DFT results

Q: What does r2SCAN+rVV10 give for RuBi4Cl2 [I4/m]?
A: The electrons per atom (filled shells, Cl 3p) is 5.5 and the band centre from the valence band top (filled shells, Cl 3p) is -3.35 eV.

Q: What does r2SCAN shifted to the HSE06 gap give for HoAgS₂ [P4₃2₁2]?
A: The refractive index at long wavelengths is 2.52, the electronic permittivity is 6.33, the refractive index at 589 nm is 2.68, the birefringence at long wavelengths is 0.053, the birefringence at 589 nm is 0.067 and the onset of direct absorption at 1 per μm is 2.93 eV.

Q: What does r²SCAN give for SrCoZn11 [C2/m]?
A: The electrons per atom (filled shells, Co 3d) is 8.0, the band centre from the Fermi level (filled shells, Co 3d) is -2.11 eV, the electrons per atom (filled shells, Zn 3d) is 10 and the band centre from the Fermi level (filled shells, Zn 3d) is -7.64 eV.

Q: What does r²SCAN give for Sc₅MgZr₂ [P1̄]?
A: The mean Bader charge (Sc) is 0.84 e, the mean Bader charge (Mg) is 0.33 e and the mean Bader charge (Zr) is -2.27 e.